Within r2SCAN+rVV10, lanthanum-doped wurtzite Al0.67Sc0.33N (16.7% of cation sites) ((0001) film, ε_xx = ε_yy = -3%, single SQS cell (Al24Sc16La8N48)) is found to have a mean Z*_⊥(N), perpendicular to c of -3.03 e and a mean transverse (Born) effective charge Z*_T of N for displacement and polarization along c of -3.12 e.